{"compound": "Bi2 Co1 Te4", "system": "2D slab", "method": "vdW-DF", "net magnetic moment μ [μ_B/atom]": 0.1}